Computed values

We ran harmonic transition-state theory on optB88-vdW//rev-vdW-DF2 on the reaction SiOCH(CH3)2* → CH3CH(CH3)O* + Si* on Si-terminated C49-TiSi2(021) (axes a < c < b) (remark: the same calculation in rev-vdW-DF2 missed its lab check on barriers) and found that its log10 of the forward rate constant in s⁻¹ (200 °C) is 2.9, its log10 of the forward rate constant in s⁻¹ (300 °C) is 4.6, its log10 of the forward rate constant in s⁻¹ (400 °C) is 5.8 and its log10 of the backward rate constant in s⁻¹ (300 °C, per site at unit coverages) is 1.9.

We ran ωB97M(2)//PBE0-D3(BJ) on the gas-phase reaction SnMe3(SiCl3) → SnMe3 + SiCl3 and found that its bond dissociation enthalpy at 298 K is 297.7 kJ/mol.

We ran RPBE on a 2-atom Al cluster on Ru(0001), with a full layer of H in fcc hollows (adsorption only, no surface reaction) (remark: the same calculation in r2SCAN+rVV10 missed its lab check; rests on an intact structure that is metastable against reacting with the surface) and found that its energy of the heaped or upright form less the flat-lying form is 1.21 eV.

When iron at the titanium position (FeTi) in anatase TiO2 [I41/amd] (charge +2, spin 2, about Cs symmetry, nucleus: O with 1 Fe at 1.86 Å and 2 Ti at 1.99 to 2.01 Å, 1.86 Å from the atom with the most spin) is calculated with r²SCAN on HSE06 geometries (remark: a lower, rearranged state exists; in a test radical the isotropic part was over 25% off the all-electron value), the isotropic ¹⁷O hyperfine coupling a is -3.56 MHz and the axial ¹⁷O hyperfine coupling b (A∥ = a + 2b) is -4.78 MHz.

When the reaction Ni(Me-amd)* + O* → Ni(CH3NC(CH3)NCH2)* + OH* on Ni(111) (Me-amd: N,N'-dimethylacetamidinate) is calculated with harmonic transition-state theory on rev-vdW-DF2 (remark: this method missed its lab check on barriers), the log10 of the forward rate constant in s⁻¹ (200 °C, per site at unit coverages) is 1.6, the log10 of the forward rate constant in s⁻¹ (300 °C, per site at unit coverages) is 3.6, the log10 of the forward rate constant in s⁻¹ (400 °C, per site at unit coverages) is 4.9 and the log10 of the backward rate constant in s⁻¹ (300 °C, per site at unit coverages) is 2.6.

When CH3N(CH2)CH3 adsorbed on Al-terminated Al3Ta(110) is calculated with rev-vdW-DF2 (remark: this method missed its lab check), the formation energy (against CH4(g), NH3(g) and H2(g)) is 1.81 eV.

When an O atom (bonded to 2 In and 2 Ga at 1.86 to 2.27 Å) in amorphous In-Ga-Zn oxide (In:Ga:Zn = 2:1:1) (defect-free, quenched sample 1) is calculated with HSE06 on r²SCAN geometries (remark: such values missed their lab check; a learned potential made the glass), the quadrupole coupling C_Q of ¹⁷O is 2.43 MHz.

We ran rev-vdW-DF2 on the reaction Si3H8* + Cl* → SiH3SiH2SiH2* + HCl* on Si-terminated tetragonal MoSi2(112) (remark: not checked against measurements) and found that its reaction energy (each species adsorbed separately) is 0.59 eV.